At the DFT-r2SCAN level, ZnAl (R3̄m) shows a bulk elastic modulus of 90 GPa. At the DFT-r2SCAN level, LaNd₂Ir₆ (Imma) shows a bulk elastic modulus of 195 GPa. According to r2SCAN+rVV10, Cu₂HfI₆ (Pc) has a bulk elastic modulus of 14 GPa. According to r2SCAN+U+rVV10, LiCuO₂ (C2/m) has a bulk elastic modulus of 84 GPa.